DFT results

[PBE0-D3(BJ)] gaseous [In(SH)3]2: μ = 1.07 D, energy of the highest occupied molecular orbital = -7.47 eV, calculated ε_LUMO − ε_HOMO = 5.62 eV, zero point energy = 148.0 kJ/mol, standard-state entropy at 298 K = 584 J/(mol K), harmonic wavenumber of the most intense infrared absorption = 369 1/cm
[RPBE on r²SCAN geometries] Ti5Si3 [P63/mcm, no. 193], Li dissolved, chemical potentials bounded by the elemental phases or spontaneous vacancy formation, competing compounds not considered (remark: not checked against measurements): equilibrium interstitial diffusion activation energy Q in the Ti-rich limit, measured from its lowest-energy site = 0.83 eV, equilibrium interstitial diffusion activation energy Q in the Si-rich limit, measured from its lowest-energy site = 1.94 eV
[LAK on r²SCAN geometries] non-crystalline InGaZnO4 formed by cooling at 3 kelvin per picosecond, O atom (bonded to 1 In, 1 Ga and 1 Zn; 2.85 Å from the defect) at an O vacancy holding two H (charge +2; as one H on metal and a hydroxyl; the missing O was bonded to 1 In, 1 Ga and 1 Zn; nearest metals In at 2.0 Å, Ga at 2.0 Å, Zn at 2.5 Å, Zn at 2.9 Å and Ga at 2.9 Å) (remark: such values missed their lab check; a learned potential made the glass): C_Q(¹⁷O) = 4.82 MHz
[PBEsol on HSE06 geometries] bixbyite In2O3 [Ia-3], Mg on In's site next to a vacancy of In, charge 0, spin 1, on the In site with 6 O at a mean 2.18 Å and the In site with 6 O at a mean 2.19 Å, about C1 symmetry, nucleus: In with 5 O at 2.08 to 2.18 Å, 3.62 Å from the atom with the most spin (remark: the isotropic part lacks core polarization): indium-115 isotropic HFC constant = -6.21 MHz, axial hyperfine parameter b for indium-115 (with A∥ = a + 2b) = 1.00 MHz
[r²SCAN-D4//ωB97X-D3(BJ)] gas-phase dissociative ionization e⁻ + SiH2Ph → SiH2⁺ + Ph + 2 e⁻ (remark: not checked against measurements): thermochemical threshold at 0 K = 12.28 eV
[ωB97M-V//ωB97X-D3(BJ)] gas-phase dissociative ionization e⁻ + SbPhCl2 → SbCl2⁺ + Ph + 2 e⁻ (remark: not checked against measurements): thermochemical threshold at 0 K = 11.25 eV
[r²SCAN+rVV10] amorphous HfO2 with 6.7 OH/nm², reaction MoCl5 → MoCl4* + Cl*, 1.19 nm² supercell (remark: one patch of a glass that a learned potential made; other bonds change too): r(Mo–O) for the bond formed, product structure = 1.67 Å, r(Cl–Hf) for the bond formed, product structure = 2.56 Å
[BEEF-vdW + harmonic transition-state theory on rescaled rev-vdW-DF2 geometries and vibrations] inward diffusion of P at the Al-terminated Al3Ta(110) surface, 1.4 P atoms/nm², from its most stable site on the surface to that 2.15 to 5 Å deep (remark: not checked against measurements; the saddle leads to a state with a displaced host atom): base-10 logarithm of the rate constant in s⁻¹ at 200 °C = -38.9, base-10 logarithm of the rate constant in s⁻¹ at 300 °C = -29.9, base-10 logarithm of the rate constant in s⁻¹ at 400 °C = -23.6
[r²SCAN+rVV10] polar orthorhombic (Pca21) Hf0.5Zr0.5O2 with N on 1.56% of the anion sites and F on 1.56% of the anion sites, stress-free, one quasi-random Hf16Zr16O62NF cell: crystallographic density = 8.253 g cm⁻³, effective polar optical phonon frequency = 311 1/cm
[r²SCAN+rVV10] SiHCl3 adsorbate on Si(111) with a complete Si–CH3 termination layer, undissociated, 0.87 molecules/nm²: net Bader charge of the adsorbate = 0.00 e, adsorbate-induced shift of the vacuum level = -0.23 eV
[CCSD(T)//PBE0-D3(BJ)] gas-phase reaction ZnEt2(NH3) → ZnEt2 + NH3 (remark: not checked against measurements): DH_298 (bond dissociation enthalpy) = 32.2 kJ/mol
[ωB97M-V//ωB97X-D3(BJ)] gaseous PCl2(SMe), name: dichloro(methanethiolato)phosphine: change in cation energy upon geometry optimization from the neutral structure = -0.72 eV
[RPBE] Ni substituting for Si at the asymmetric 104° grain boundary (2 -3 5)/(-1 0 -1) in MnP-type NiSi, lowest-energy configuration found, 1.58 antisites/nm² (remark: not checked against measurements; may depend on the cell's size): per-antisite average segregation energy relative to a bulk NiSi substitutional site (negative values favour segregation) = -1.74 eV
[PBE0-D3(BJ)//ωB97X-D3(BJ)] pre-reactive complex for gas-phase ligand exchange between ScCl3 and SiH3N(CH3)2 to give Sc(N(CH3)2)Cl2 and SiH3Cl, multiplicity: singlet (remark: not checked against measurements): H(298 K) − ΣH(free reactants, 298 K) = -151.1 kJ/mol
[r²SCAN ΔSCF on r²SCAN+rVV10 geometries] 0.25 ML O(fcc)/Ir(111)-(2×2), C atom (bonded to 2 H and 2 C; 2.5 Å above the adsorbate-free surface's top heavy atom) of intact adsorbed Ru(EtCp)2, at a coverage of 0.98/nm² (remark: its lab check passed, but had no case like this; partly dissociated, with a bond stretched by over 18%; the hole is probably overscreened in this small cell): binding energy E_b of the carbon 1s level with respect to the Fermi energy after calibration to one experimental line = 284.73 eV
[r²SCAN+rVV10] clean Mo(110) surface, reaction PhPO3H2 → C6H6O3P* + H* (by C-H scission; PhPO3H2 = phenylphosphonic acid), 1.12 nm² supercell: C–H separation at the saddle point for the bond that breaks = 1.68 Å, TS imaginary frequency (lower bound) = 1081 1/cm